Calculated properties

crystal & symmetry & case & method & result \\
\hline
BaGe3O9Sr2 & No. 123 & (110)-plane biaxial strain: +1.5% & PBEsol & density of states within about 0.4 eV of the Fermi level 0.184 states/eV per atom; energy relative to the unstrained cell 5.647 meV/atom; mean in-plane stress, positive in tension 5.550 GPa \\
cubic perovskite BaMoO3 & Pm-3m & +2% biaxial strain in the (110) plane & r2SCAN & density of states within about 0.2 eV of the Fermi level 0.396 states/eV per atom; energy relative to the unstrained cell 9.406 meV/atom; mean in-plane stress, positive in tension 6.004 GPa \\